First-principles data

compound  case  theory  remark  share of the conduction band edge on Al [%]  spin splitting of the conduction band edge (minority minus majority) [eV]
SiC (polytype 4H, P63mc) with 7.6×10²⁰ cm⁻³ of Al impurities at 1.56% occupancy of the C sublattice  periodic array of neutral dopants, site beside 4 Si (hexagonal), at the undoped r2SCAN lattice, site symmetry 3m, no spin-orbit coupling  r2SCAN meta-GGA  not checked against measurements; another form is close in energy, and other methods may prefer it  1.5  0.011